| formula | symmetry | theory | result |
|---|---|---|---|
| Mn₁₁Fe₂Co₂₅ (1-10) | P-1, No. 2 | r²SCAN | work function φ 4.31 eV |
| Sc₆B₈NF | R3m, No. 160 | r²SCAN | formation enthalpy -1.27 eV per atom |